First-principles data

- β-Si3N4 (space group P63/m), P_{i} center: r2SCAN (remark: the spin is unsure; a lower state may be missing) m_loc(P), q = +1, PAW-sphere projection 0.74 μ_B, m_loc(P), q = 0, PAW-sphere projection 0.37 μ_B